r2SCAN+D3(BJ)-ATM run on ordered Si1.5Ge1.5N4 [R-3m, No. 166] finished: computed E_gap = 3.22 eV
GAM run on Ti6Zn2C [P-62m, No. 189] finished: computed E_gap = 0.00 eV
r²SCAN run on LaTaO4 [P4/nbm] finished: computed E_gap = 4.83 eV
HSE06 run on zinc-blende ZnS [F-43m, No. 216], (110) biaxial strain, ε = +0.8% finished: computed E_gap = 3.22 eV; vs experiment: unstrained ZnS (zincblende, F-43m): band gap = 3.66 eV (300 K, direct)
PBEsol run on CsTlAg2Br3Cl [P1, No. 1] finished: computed E_gap = 2.32 eV
HSE06 run on Ta2V3 [Fmmm, No. 69], at 4 GPa finished: computed E_gap = 0.00 eV
GW (G₀W₀@PBE) run on RbBaSrO6Cl [R3m, No. 160] finished: computed E_gap = 3.21 eV
r²SCAN run on CsSnGaCl6 [P312, No. 149] finished: computed E_gap = 3.17 eV
HSE06 run on Li4OBr2 [I4/mmm] finished: computed E_gap = 6.04 eV
DD-r2SCANH run on Cs2Rb2BeAsP [R3m, No. 160], (0001) biaxial strain, ε = +0.75% finished: computed E_gap = 2.10 eV
optB88-vdW run on Cs2Na2CdP2 [R-3m, No. 166] finished: computed E_gap = 0.84 eV
r2SCAN0 run on ordered InTe0.5S2.5 [P1, No. 1] finished: computed E_gap = 3.54 eV
optB88-vdW run on LuScZnIn [I4/mmm], +3% biaxial strain in the (110) plane finished: computed E_gap = 0.00 eV
r²SCAN run on Hf2SnPtTe8 [P3m1, No. 156] finished: computed E_gap = 0.00 eV
r2SCAN+D4 run on Ga5AlN6 [Cmmm, No. 65], (001) biaxial strain, ε = -2% finished: computed E_gap = 1.21 eV
HSE06+D3 run on vanadium pentafluoride [P4/n, No. 85], at 1.5 GPa finished: computed E_gap = 5.28 eV
HSE06 run on ordered Mo1.5W1.5Pt [C2, No. 5] finished: computed E_gap = 0.00 eV
LDA run on silver metaborate [Cc, No. 9] finished: computed E_gap = 1.30 eV
PBEsol run on LaCrSi2 [Cmcm] (remark: not the ground state) finished: computed E_gap = 0.00 eV
HSE06 run on KInAg2F4 [Pm, No. 6] finished: computed E_gap = 0.00 eV
HSE06 run on YZrNb2Ge2 [P4mm] finished: computed E_gap = 0.00 eV
LDA run on CrMn2Ga [Fm-3m, No. 225], (001) biaxial strain, ε = -1.2% (remark: doubtful) finished: computed E_gap = 0.00 eV
HSE06 run on Ba2CdSeO6 [Fm-3m, No. 225] finished: computed E_gap = 1.75 eV
PBEsol run on GeSi7 [Pm] finished: computed E_gap = 0.20 eV